{"formula": "O vacancy near the interfaces of Hf0.5Zr0.5O2 over SiO2 on Si(001)", "case": "depth 0.1 Å in the amorphous Hf0.5Zr0.5O2, from interface 2 (the first interface between SiO2 and Hf0.5Zr0.5O2)", "xc": "HSE06 hybrid DFT", "remark": "one site in one model; one charge is only metastable; the glass itself may hold the carrier; the defect moves or rebonds away from this site; includes a wider rearrangement of the stack; a lower structure may be missing; this method missed its lab check", "transition level above valence band of Si (+2/+1) [eV]": 1.20, "transition level above valence band of Si (+2/0) [eV]": 1.18}
{"formula": "interstitial H near the interface of SiO2 on Si(001) under 1.5% biaxial tension", "case": "1.2 Å into the amorphous SiO2 from interface 1, bonded to 1 Si at charge +1, bonded to 1 H at charge -1", "xc": "HSE06 hybrid DFT", "remark": "one site in one model; one charge is only metastable; includes a wider rearrangement of the stack; its rebonding leaves an atom further out short of a bond; the H stays a proton, with its electrons on the stack's own atoms; this method missed its lab check", "transition level above valence band of Si (+1/0) [eV]": 1.25, "transition level below conduction band of Si (+1/0) [eV]": -0.37, "transition level above valence band of amorphous SiO2 (+1/0) [eV]": 4.84, "transition level below conduction band of amorphous SiO2 (+1/0) [eV]": 2.63}
{"formula": "Si dangling bond backed by two Si and one O, with the dangling-bond Si swapped for Sb, near the Al2O3 interface on Si(001)", "case": "bottom interface Si(001)/Al2O3, no. 2, 0.6 Å on the Si side", "xc": "r2SCAN meta-GGA", "remark": "one site in one model; one charge is only metastable; the same calculation in HSE06 missed its lab check", "transition level above valence band of Si (0/-1) [eV]": -0.06, "transition level above valence band of Si (-1/-2) [eV]": 0.83}
{"formula": "V_N near the Si3N4/Si(111) interface", "case": "at a depth of 0.8 Å in amorphous Si3N4 from interface 1, 3-fold coordinated by Si", "xc": "TASK", "remark": "one site in one model; the same calculation in HSE06 missed its lab check", "transition level above valence band of Si (+1/-1) [eV]": 0.93}
{"formula": "P on Si's site with added H near the interface of HfO2/SiO2 on Si(001)", "case": "3.1 Å into the Si from interface 1, the upper (001) face of Si against SiO2", "xc": "HSE06 hybrid DFT", "remark": "one site in one model; the passivant doesn't stay bonded at the defect; this method missed its lab check", "transition level above valence band of Si (+2/0) [eV]": 0.15}
{"formula": "interstitial hydrogen near the Si2N2O/Si(001) heterointerface", "case": "depth 1.0 Å in Si (interface 1), bonded to 1 Si in charge state +1 and to 1 Si in charge state -1", "xc": "HISS", "remark": "one site in one model; one charge is only metastable; includes a wider rearrangement of the stack; the same calculation in HSE06 missed its lab check", "transition level above valence band of Si (+1/0) [eV]": 3.59}
{"formula": "Si vacancy near the HfO2/Si(001) interface", "case": "8.5 Å into the Si from interface 2, the lower (001) face of Si against HfO2, at a site bonded to 4 Si", "xc": "TASK", "remark": "one site in one model; one charge is only metastable; a nearby site is lower; a lower state of another sort isn't counted; the same calculation in HSE06 missed its lab check", "transition level above valence band of Si (+2/+1) [eV]": -0.53, "transition level above valence band of Si (+1/0) [eV]": -0.17}
{"formula": "substitutional N on the Si site with added H near the Si4O5N2/Si(001) interface", "case": "d_int = 7.3 Å (in Si, from interface #1)", "xc": "HSE06 hybrid DFT", "remark": "one site in one model; one charge is only metastable; the passivant doesn't stay bonded at the defect; this method missed its lab check", "transition level above valence band of Si (+1/0) [eV]": -0.23}
{"formula": "interstitial H near the interface of ZrO2/SiO2 on Si(001)", "case": "0.7 Å into the amorphous SiO2 from interface 1, the upper (001) face of Si against SiO2, bonded to 2 Si at charge +1, bonded to 1 Zr at charge -1", "xc": "HISS", "remark": "one site in one model; a metastable level in HSE06; its rebonding leaves an atom further out short of a bond; its depth differs with its charge; the same calculation in HSE06 missed its lab check", "transition level above valence band of Si (+1/0) [eV]": 0.91}